Simulation summary

Crystal  Space group  Case  measured  Functional  Result
NbRh6Be5  Immm  compare: mixture  -  LDA against the same mixture relaxed again  energy in LDA above the mixture of its competing phases 2 meV per atom
Ti4ZnSi7  I-4m2  -  -  r2SCAN+DMFT at 600 K with a fixed double counting, paramagnetic  paramagnet's gap by DMFT 0.0 eV; mass enhancement by DMFT 1.10; electronic heat capacity coefficient γ by DMFT, per formula unit 10.7 mJ/(mol K²); largest instantaneous local moment along one axis by DMFT 1.63 μB; paramagnet's largest lasting local moment along one axis by DMFT 0.10 μB
Na3BeH5  I4/mcm  -  -  the RPA on formation and cohesion (on r2SCAN's orbitals)  cohesive energy by the RPA 2.30 eV per atom; formation energy by the RPA -0.32 eV per atom
ZrP2O7  Pnnm  -  -  DFT-HSE06  magnetic moment 0.00 μB per atom
Ag2CdSiSe3S  P1  -  -  DFT-r2SCAN  bulk modulus 41 GPa
DyUN2  R-3m  -  -  DFT-r2SCAN  volume 14.7 Å³ per atom
RbIn4  I4/mmm  -  -  DFT-r2SCAN  shear modulus 16 GPa; Young's modulus 40 GPa
PbTi2O6  C2/m  -  -  the RPA on the bulk modulus (on r2SCAN's orbitals)  bulk modulus by the RPA 165 GPa
SrLa2Sc2O7  I4/mmm  -  -  DFT-HSE06  theoretical band gap 4.99 eV
Rb2AsCl5  P21/c  -  -  r2SCAN+rVV10  density 3.02 g/cm³; energy above competing phases 26 meV/atom; cohesive energy 3.03 eV/atom
CaPtIn2  Cmcm  -  -  DFT-r2SCAN  formation energy -0.83 eV per atom
Ba2IrN2  I4/mmm  -  -  DFT-r2SCAN  largest atomic moment 0.18 μB; magnetisation 0.07 T; size of the spin polarisation at Fermi level 25 %
tetragonal spinel CuCr2O4  -  -  -  r2SCANh  band gap by r2SCANh 1.31 eV; excess of the least direct gap over the band gap by r2SCANh 0.14 eV
Sc3Al5O12  Ia-3d  -  -  DFT-r2SCAN  magnetic moment 0.00 μB per atom
AgGaSnSe4  I-4  -  AgGaSnSe4 (tetragonal): band gap = 1.7 eV  DFT-HSE06  theoretical band gap 1.86 eV
Ti2Pd3  Cmcm  -  -  DFT-r2SCAN  bulk modulus 171 GPa
B8 BaO  -  -  BaO (Fm-3m): formation enthalpy = -558.2 kJ/mol (298 K)  r2SCAN+rVV10  formation energy -2.82 eV per atom
Bi2CoMnO6  C2/c  -  -  r2SCAN+U  formation energy -1.51 eV per atom
Fe6CoSi  P4/mmm  -  -  DFT-r2SCAN  volume 11.4 Å³ per atom
MoP4  C2/c  -  -  DFT-r2SCAN  volume 16.3 Å³ per atom
MgZr5In3  P63/mcm  -  -  DFT-r2SCAN  magnetic moment 0.00 μB per atom
Y3Ni3Ga8  Cm  (20-1) surface, no spin  -  DFT-PBEsol  surface energy 1.36 J/m²
AlGeS  R-3m  -  -  DFT-HSE06  theoretical least direct gap 1.04 eV
beta-B2O3  Cmc21  -  -  DFT-HSE06  theoretical least direct gap 10.89 eV
Cu2GaBO4  I-4  -  -  DFT-HSE06  bulk modulus in HSE06 164 GPa; shear modulus in HSE06 38 GPa; Young's modulus in HSE06 106 GPa
suzukiite (BaVSi2O7)  -  -  -  r2SCAN+U  largest atomic moment 0.71 μB; magnetisation 0.00 T; lead of parallel spins over the best other order -2 meV per magnetic atom
KCu2NbS4  Ama2  -  -  DFT-HSE06  theoretical least direct gap 2.73 eV
YVFe11  Imm2  (011) surface  -  DFT-r2SCAN  surface energy 2.09 J/m²
Ge4SiS6  Cc  -  -  HSE06, with r2SCAN's spin-orbit correction  theoretical band gap in the cell 2.16 eV
Ba3Ge4P6  P21/m  -  -  DFT-r2SCAN  density 4.43 g/cm³; energy above competing phases 13 meV/atom; cohesive energy 3.93 eV/atom
bcc Fe  Im-3m  (310) surface  Fe (Im-3m): work function = 4.7 eV (approximate value, photoelectric)  DFT-r2SCAN  work function 4.00 eV
MnCoAs  Pnma  (210) surface  -  DFT-r2SCAN  work function 4.42 eV